First-principles data

rev-vdW-DF2 run on decomposition of surface-bound CH2CCCH2CHC to surface-bound CH2CCCHCHC and hydrogen adatom on Ir(211) (remark: this method missed its lab check) finished: activation energy (Ea) relative to the adsorbed reactant state = 1.10 eV
rev-vdW-DF2 run on dissociation step cyclo[C(CH2CH3)(SiH2)CHCHCHCH]_ads → CpEt_ads + SiH2_ads on the NiSi2(111) slab terminated by Si (remark: this method missed its lab check) finished: activation energy (Ea) relative to the adsorbed reactant state = 0.97 eV
optB88-vdW//rev-vdW-DF2 run on elementary step cyclo[CH(CH2CH3)CH2CH2CH2CH2]* → cyclo[C(CH2CH3)CH2CH2CH2CH2]* + H* on the Ru(0001) surface (remark: the same calculation in rev-vdW-DF2 missed its lab check) finished: activation energy (Ea) relative to the adsorbed reactant state = 0.98 eV, apparent activation barrier, referenced to the gas-phase reactant = 0.03 eV
RPBE//rev-vdW-DF2 run on elementary step CHCHCHCCO* + * → CHCHCH* + CCO* on Cu(111) finished: activation energy (Ea) relative to the adsorbed reactant state = 0.80 eV
optB88-vdW//rev-vdW-DF2 run on the reaction CH3C* → CH2C* + H* on W(110) (remark: the same calculation in rev-vdW-DF2 missed its lab check) finished: activation energy (Ea) relative to the adsorbed reactant state = 0.64 eV
optB88-vdW//rev-vdW-DF2 run on dissociation of adsorbed BN into adsorbed B and N on Si-terminated TaSi2(10-12) (remark: the same calculation in rev-vdW-DF2 missed its lab check) finished: activation energy (Ea) relative to the adsorbed reactant state = 0.89 eV
RPBE//rev-vdW-DF2 run on ligand dissociation Sc(N(CH3)2)* → Sc* + N(CH3)2* on the mixed Al/Sc-terminated (111) face of Al3Sc finished: activation energy (Ea) relative to the adsorbed reactant state = 1.22 eV
r2SCAN+rVV10//rev-vdW-DF2 run on reaction Al(acac)(CH3)* → Al(CH3)* + acac* on Al-terminated RuAl(100), acac: acetylacetonate (remark: the same calculation in rev-vdW-DF2 missed its lab check) finished: activation energy (Ea) relative to the adsorbed reactant state = 2.51 eV
rev-vdW-DF2 run on reaction CH2C* → CH2* + C* on Ni/Si-terminated NiSi(010) (axes b < a < c) (remark: this method missed its lab check) finished: activation energy (Ea) relative to the adsorbed reactant state = 1.87 eV
optB88-vdW//rev-vdW-DF2 run on MoSi2(10-11) surface reaction MoO2I2* → MoO2I* + I* (hexagonal crystal structure, Si-terminated slab) (remark: the same calculation in rev-vdW-DF2 missed its lab check; it probably has a faster way to split) finished: activation energy (Ea) relative to the adsorbed reactant state = 0.04 eV, apparent activation barrier, referenced to the gas-phase reactant = -3.56 eV
RPBE//rev-vdW-DF2 run on CH3CNHCH3_ad → CH3CNHCH2_ad + H_ad on δ-Ni2Si (100) (Ni-terminated, axes b < a < c) finished: activation energy (Ea) relative to the adsorbed reactant state = 0.83 eV
rev-vdW-DF2 run on Mo(NH3)Cl3* → MoCl3* + NH3* on the Mo/N-terminated β-Mo2N(001) surface (remark: this method missed its lab check; the barrier may be far too high, as the path may not begin at the reactant's lowest pose) finished: activation energy (Ea) relative to the adsorbed reactant state = 0.78 eV
RPBE//rev-vdW-DF2 run on surface reaction TiF2* → TiF* + F* on the Al-terminated γ-TiAl(110) surface (remark: may include the slab's own magnetism) finished: activation energy (Ea) relative to the adsorbed reactant state = 1.11 eV
RPBE//rev-vdW-DF2 run on decomposition of surface-bound CH3CH(CH3)OH to surface-bound CH3CH(CH2)OH and hydrogen adatom on Mo(110) finished: activation energy (Ea) relative to the adsorbed reactant state = 0.97 eV, apparent activation barrier, referenced to the gas-phase reactant = 0.84 eV
rev-vdW-DF2 run on reaction Ru(cyclo[CH2CHCHCHCHCH])* → Ru* + cyclo[CH2CHCHCHCHCH]* on Ru/Si-terminated CsCl-type RuSi(110) (remark: this method missed its lab check; a much lower path may exist; DFT didn't follow the whole path) finished: activation energy (Ea) relative to the adsorbed reactant state = 1.92 eV
RPBE//rev-vdW-DF2 run on SiI2N(CH3)2(ads) → SiIN(CH3)2(ads) + I(ads) on Si-terminated NbSi2(10-12) finished: activation energy (Ea) relative to the adsorbed reactant state = 0.29 eV